DFT results

Q: What does HSE06 hybrid DFT give for Ga3FeN4 (P-43m) (remark: not the ground state)?
A: The calculated band gap is 2.45 eV.

Task: estimate the HSE12s result for a (010)-oriented slab of Ce2Ru2Al (thickness ≈ 10 Å).
Answer: calculated band gap 0.00 eV

Task: estimate the LDA (VWN) result for the (010) surface of InSn5 (Cmmm) (21.6 Å film).
Answer: calculated band gap 0.00 eV

Task: estimate the HSE06 hybrid DFT result for a CoPtCu4(10-10) slab (P-3m1) (13.5-Å-thick slab).
Answer: calculated band gap 0.00 eV

Task: estimate the GGA-PBEsol result for Pb2HgSnSe4 (P2/m) (remark: doubtful: the cells may differ in a second way, such as a distortion that only some of them made, so their differences needn't come from the stated change).
Answer: calculated band gap 0.00 eV

Task: estimate the HSE12s result for a TaIr3(0001) slab (R-3m) (11.1-Å-thick slab).
Answer: calculated band gap 0.00 eV

Q: What does HSE06 hybrid DFT give for the (101) surface of Mg5LaAg4 (P4/mmm) (9.7 Å film)?
A: The calculated band gap is 0.00 eV.

Task: estimate the GGA-PBEsol result for an In2BiTe(1 1 0) slab (Cmcm) (9.1-Å-thick slab).
Answer: calculated band gap 0.00 eV